Computed values

At the SevenNet-0 (machine-learned potential) level, As2CaCd2 (space group #164) (-1.5% (0001) biaxial strain) shows a lowest optical phonon at the zone centre (negative if imaginary) of 58.29 cm⁻¹.
At the PBE level, GeSb2Te4 (GST124) (space group #119) shows a lowest optical phonon at the zone centre (negative if imaginary) of -110.4 cm⁻¹.
At the MACE-MPA-0 (machine-learned potential) level, AgCuO4 (space group #74) shows a lowest optical phonon at the zone centre (negative if imaginary) of 71.21 cm⁻¹.
At the PBEsol level, Al2InN4Sc (space group #156) (under an applied pressure of 3 GPa) shows a lowest optical phonon at the zone centre (negative if imaginary) of 72.30 cm⁻¹, a mean electronic relative permittivity of 5.923 and a long-wavelength refractive index (mean over directions) of 2.434.
According to SevenNet-0 (machine-learned potential), CoCu4Ru (space group #123) (remark: doubtful: it relaxed to a cell whose proportions differ from the given one's by over 8%) has a lowest optical phonon at the zone centre (negative if imaginary) of 95.27 cm⁻¹.
According to EAM (force field), Cu5Pt3 (space group P-6m2) has a lowest optical phonon at the zone centre (negative if imaginary) of -46.16 cm⁻¹.
At the PBE level, BiMg2Rb2Sb (space group #99) (under uniaxial strain of +2% in the [001] direction, other dimensions fixed) shows a lowest optical phonon at the zone centre (negative if imaginary) of 54.28 cm⁻¹.
According to PET-OMat-S (machine-learned potential), GeSi4Sn (space group #44) (-2.25% (001) biaxial strain) has a lowest optical phonon at the zone centre (negative if imaginary) of 74.46 cm⁻¹.
At the PBE level, a sheet of InS shows a lowest optical phonon at the zone centre (negative if imaginary) of 42.54 cm⁻¹.
At the PBE level, Bi2PdPtSc2 (space group #160) shows a lowest optical phonon at the zone centre (negative if imaginary) of 59.84 cm⁻¹.
At the PET-MAD-S 1.6 (machine-learned potential) level, cubic potassium hexabromostannate (space group #225) shows a lowest optical phonon at the zone centre (negative if imaginary) of -30.92 cm⁻¹.
At the SevenNet-l3i5 (machine-learned potential) level, HfZrTi2Si4 (space group Pm) shows a lowest optical phonon at the zone centre (negative if imaginary) of 117.1 cm⁻¹.